Computed values

C2H4* → CH2CH* + H* on the Si-terminated NbSi2(10-12) surface / rev-vdW-DF2 (remark: not checked against measurements) / reaction energy (each species adsorbed separately): -0.17 eV
gas-phase ion-pair formation e⁻ + AsH(iPr) → As(iPr)⁺ + H⁻ + e⁻ / r2SCAN-D4//ωB97X-D3(BJ) (remark: not checked against measurements) / thermochemical threshold energy at 0 K: 10.12 eV
Ru(0001) with no preadsorbed species, band of the wag of CH2 bonded to C and three Ru (mixed with the twist of CH2 bonded to C and three Ru; antisymmetric deformation of CH3 bonded to C; one mode per cell) at the reacting site before the step Et* + H* → C2H6 (earlier: C2H6 dissociates at a bond to H), A_cell = 1.0 nm² / r2SCAN+rVV10 / share of the named motion in the band: 44 %
CoSi2 (Fm-3m), Mn substituting for Co, element-rich limits at μ_i = μ_i(pure element) or where a vacancy formation energy reaches zero, other compounds neglected / PBEsol on r2SCAN geometries (remark: not checked against measurements) / solution energy (Co-rich, Mn from bulk Mn): 1.51 eV / solution energy (Si-rich, Mn from bulk Mn): -0.23 eV
gaseous TiCl2(NMe2)2, name: dichlorobis(dimethylamido)titanium / ωB97M-V//ωB97X-D3(BJ) / change in the cation's energy on relaxing from the neutral's geometry: -0.67 eV / change in the anion's energy on relaxing from the neutral's geometry: -0.64 eV
binding of neutral C2H2O4 to [Ge(C2O4)(OH)2(H2O)2] in water yielding [Ge(C2O4)2(H2O)2] and 2 H2O, ligand, in any protonation state: oxalate / LC-ωPBE-D3(BJ)/SMD//B3LYP-D4 with no outer waters (remark: not checked against measurements, and ωB97M-V/SMD's mean absolute error on binding constants is 8.1 log units) / log10 of the equilibrium constant at 25 °C: 4.2
hydroxylated monoclinic ZrO2(-111), with 2.3 terminal OH, 2.3 bridging OH and 2.3 H2O per nm², reaction O-H* + HfCl4 → O-HfCl3* + HCl (first ligand exchange), lateral cell size 1.33 nm² / r2SCAN+rVV10 (remark: so low a frequency is only rough) / lower bound on the transition state's imaginary frequency: 64 cm-1
the reaction Ni(CH2CHCH2)(Cp)* + H* → Ni(CH2CHCH2)* + CpH* on Ni-terminated δ-Ni2Si(100) (axes b < a < c) / optB88-vdW//rev-vdW-DF2 (remark: the same calculation in rev-vdW-DF2 missed its lab check) / activation barrier from the separately adsorbed reactants: 0.66 eV
beta-Si3N4, S substituting for N, N site with Si coordination number 3 and average bond distance 1.73 Å, supercell moment 0 μB for charge +1, 1 μB for charge 0 / HSE06 (remark: one charge is never the lowest (negative U)) / transition level above valence band (+1/0): 4.17 eV / transition level below conduction band (+1/0): 1.60 eV
amorphous indium gallium zinc oxide with an atomic ratio of In:Ga:Zn = 2:2:1, O atom (bonded to 1 In and 2 Ga at 1.85 to 2.42 Å), pristine structure from quench run 8 / LAK on r2SCAN geometries (remark: such values missed their lab check; a learned potential made the glass) / quadrupole coupling C_Q of ¹⁷O: 3.25 MHz
reaction cyclo[CH2CH2CH2CHCH]* → cyclo[CH2CH2CHCHCH]* + H* on Si-terminated hexagonal MoSi2(10-11) / optB88-vdW//rev-vdW-DF2 (remark: the same calculation in rev-vdW-DF2 missed its lab check; a much lower path may exist) / activation barrier from the adsorbed reactant: 1.56 eV / energy of the transition state relative to the gas-phase reactant: 0.11 eV
InGaZnO4 (P2/m), Si-vacancy pair (Si_Ga–V_Ga), ordered-cation model, ground-state structure for each q / HSE06 (remark: not checked against measurements) / relaxation volume (charge -2, Fermi level at the valence band top): 2.0 Å³ / relaxation volume (charge -2, Fermi level at the conduction band bottom): -5.4 Å³ / slope of the formation energy with tensile biaxial strain in the (001) plane (charge -2, Fermi level at the valence band top): -117 meV/% / slope of the formation energy with tensile strain under uniaxial stress along [100] (charge -2, Fermi level at the valence band top): 12 meV/%
(Zn, Ti)-codoped w-GaN with Zn on 4.17% and Ti on 4.17% of cation sites, stress-free, Ga44Zn2Ti2N48 SQS supercell, one configuration / PBEsol (remark: not checked against measurements) / lattice constant a: 3.190 Å / lattice constant c: 5.187 Å
Ti5Si3 (P6_3/mcm), Ti_Si antisite paired with an Si interstitial, energetically most favorable configuration among those sampled / r2SCAN + dilute-defect thermodynamics (remark: not checked against measurements; uses lower magnetic states in which it wasn't relaxed) / effective (Arrhenius) formation energy at 300 °C (stoichiometric crystal): 2.74 eV / effective (Arrhenius) formation energy at 300 °C (0.2 at.% excess Si): 3.71 eV / effective (Arrhenius) formation energy at 300 °C (0.2 at.% excess Ti): 2.14 eV
180°-twisted PtSe2 bilayer with AbC AcB stacking, -4% in-plane biaxial strain, sites labeled bottom to top, uppercase for anions and lowercase for cations / r2SCAN+rVV10 (remark: not checked against measurements) / interlayer spacing between the facing atomic planes: 3.136 Å / electrostatic potential step (vacuum above minus below): 64.1 mV / interlayer shear mode of rigid layers: 14.5 cm-1 / interlayer breathing mode of rigid layers: 23.1 cm-1 / mean electrostatic potential at the upper layer's atoms minus the lower's: 56.1 mV / electron transfer from the lower layer to the upper: -1.94 ×10¹² cm⁻²
OSG network (SiCOH) of composition Si22C22O33H66 with as many CH3 groups as silicon atoms, reaction Si-CH3 + H2 → Si-H + CH4 of one molecule with one Si-CH3 bond, at one 1.85 Å bond picked for a low product, with the attacked Si bonded to 3 O and 1 C, and the leaving C to 3 H and 1 Si at angles of 110°, 110° and 113° to the bond, at the transition state / r2SCAN+rVV10 (remark: the glass is a bond-switching model; other bonds change too) / imaginary wavenumber with the rest of the glass held still: 1235 cm-1 / distance from the attacked Si to the leaving C: 2.18 Å / distance from the attacked Si to the molecule's attacking H: 1.68 Å / distance from the molecule's attacking H to the transferred H: 1.14 Å / distance from the leaving C to the transferred H: 1.34 Å
hydrogen interstitial in the subsurface region of IrSi(011) (Si-terminated), axes b < a < c, the most weakly bound atom of an adsorbed layer of 10.2 H atoms/nm² (8 per cell), with the others left on the surface, most stable site up to 2.15 Å deep / RPBE on rescaled rev-vdW-DF2 geometries (remark: the same calculation in rev-vdW-DF2 missed its lab check on pure metals) / energy relative to H on the surface: 1.34 eV
otherwise clean GaN(11-20) surface, reaction NH3(g) + CH3* → NH2* + CH4(g) (exchange with a surface group; the molecule's H atom bonds to the surface group's C atom, and the rest of the molecule stays on the surface) at a surface Ga atom, neighbouring N site occupied by H, cell area 1.14 nm² / rev-vdW-DF2//r2SCAN+rVV10 (remark: not checked against measurements; the products lie above the transition state; the saddle covers only part of the step) / activation barrier (from the adsorbed state): 1.72 eV / transition-state energy (relative to the separated reactants): 0.10 eV / overall barrier (largest rise from any state to a later one, desorption included): 1.81 eV
e + AsClBr → Br + AsCl+ + 2e (dissociative ionization, gas phase) / r2SCAN-D4//ωB97X-D3(BJ) (remark: not checked against measurements) / thermochemical threshold energy at 0 K: 11.78 eV
CsCl-type LiHg (Pm-3m), r2SCAN structure / r2SCAN+SOC + Boltzmann transport with a constant relaxation time (remark: the same calculation in r2SCAN missed its lab check on Hall coefficients for a constant mean free path) / ordinary weak-field Hall coefficient at 295 K (negative if electron-like): -0.581 ×10⁻¹⁰ m³/C
amorphous In-Ga-Zn oxide (In:Ga:Zn = 3:1:1), O atom (neighbours Ga at 1.82 Å (which has 5 O), In at 2.04 Å (5 O), In at 2.12 Å (6 O); 2.85 Å from the defect) at interstitial H (charge -1; as H on metal; nearest metals In at 2.0 Å, In at 2.0 Å, In at 2.8 Å, In at 2.9 Å and In at 3.0 Å) / LAK on r2SCAN geometries (remark: such values missed their lab check; a learned potential made the glass; usually not the lowest form at this charge; includes a lasting rearrangement of the glass; the sign means little, as η is near 1) / quadrupole coupling C_Q of ¹⁷O: 4.25 MHz / field-gradient asymmetry η: 0.96
gas-phase dissociation CF3CHFCF3 → i-C3F7 + H, parent molecule: 1,1,1,2,3,3,3-heptafluoropropane / r2SCAN-D4//ωB97X-D3(BJ) (remark: not checked against measurements) / bond dissociation energy at 0 K: 4.08 eV
gas-phase reaction HfCp2Cl2 + SiH3OSiOSiH3 → Hf(SiCl(OSiH3)2)Cp2Cl, second reactant: a molecular model of a twofold Si, which is a silylene; surface modeled: silica / ωB97X-D3(BJ) / Hf-Cl distance (reacting bond in the first reactant): 2.41 Å / Hf-Cl Mayer bond order (reacting bond in the first reactant): 1.03 / Hirshfeld charge on the Hf in the first reactant: 0.51 e
beta-Ga2O3 (C2/m), Fe on Ga's site next to interstitial H, charge +1, spin 5/2, on the Ga site with 6 O at a mean 2.00 Å, about Cs symmetry, nucleus: H with 1 O at 1.05 Å, part of the defect, 2.49 Å from the atom with the most spin / HSE06 / principal ¹H hyperfine value (smallest in size): -4.22 MHz / principal ¹H hyperfine value (middle in size): -5.25 MHz / principal ¹H hyperfine value (largest in size): 8.90 MHz